Measurements on V4KO8 (I4/m) find a Curie-Weiss temperature of -290 K (metallic state). We ran r²SCAN+U fit to orders on V₄KO₈ (C2/m) (transition: Curie) and found that its mean-field Curie temperature by the fit to orders is 224 K, its Curie-Weiss temperature by the fit to orders is 192 K, its magnon bandwidth by the fit to orders is 179 meV and its spin-wave stiffness by the fit to orders is 94 meV Å².
When Cd2Mn3O8 (C2/m) is calculated with r²SCAN+U fit to orders, mean field, the mean-field Curie temperature by the fit to orders is 96 K.
We ran r²SCAN+rVV10 fit to orders, mean field on CrSeCl (Pmmn) (transition: Curie) and found that its mean-field Curie temperature by the fit to orders is 305 K.
We ran r²SCAN+U fit to orders, mean field on Ac₂MnNiO₆ (R3̄) (transition: Curie) and found that its mean-field Curie temperature by the fit to orders is 496 K.
When Li2CoFe3O6 (C2/m) (transition: Curie) is calculated with r²SCAN+U fit to orders, mean field, the mean-field Curie temperature by the fit to orders is 314 K.
When Lu2Cr2O7 (I41/a) (transition: Curie) is calculated with r²SCAN+U fit to orders, the mean-field Curie temperature by the fit to orders is 270 K, the Curie-Weiss temperature by the fit to orders is 270 K, the magnon bandwidth by the fit to orders is 95 meV and the spin-wave stiffness by the fit to orders is 172 meV Å².
When V₁₆Cr₃O₁₈F₂ (P1̄) (transition: Curie) is calculated with r²SCAN+U fit to orders, the mean-field Curie temperature by the fit to orders is 1007 K, the Curie-Weiss temperature by the fit to orders is -1753 K and the magnon bandwidth by the fit to orders is 253 meV.
When Cr₃Se₃Br₂Cl (P31m) (transition: Curie) is calculated with r²SCAN+rVV10 fit to orders, mean field, the mean-field Curie temperature by the fit to orders is 462 K.